Simulation summary

## MgMoO3 (space group C2/m, no. 12)
HSE06 with spin-orbit coupling results
excess of the least direct gap over the band gap by HSE06 with spin-orbit coupling: 0.03 eV
narrowing of HSE06's band gap by spin-orbit coupling: 0.00 eV

## Mg2HfNb6O11 (space group P-3m1, no. 164)
HSE06 with spin-orbit coupling results
excess of the least direct gap over the band gap by HSE06 with spin-orbit coupling: 0.00 eV
narrowing of HSE06's band gap by spin-orbit coupling: 0.04 eV